Computed values

PBEsol ΔSCF on r2SCAN+rVV10 geometries gives a surface Zn atom (bonded to 3 O, and to O of the adsorbate; 1.6 Å below the adsorbate-free surface's top heavy atom) beside reacted HCOOH (split into CHO2 (on In and Zn) and H (on O)) on clean a-InGaZnO₄ slab (adsorbate coverage of 0.86 per nm²) (remark: its lab check passed, but had no case like this; one small patch, and a learned potential made the glass; its calibration, in a metal, may not carry over; other products may be lower) a Zn 2p3/2 binding energy (referenced to the vacuum level of the adsorbate-free surface, calibrated to one measured line) of 1027.47 eV.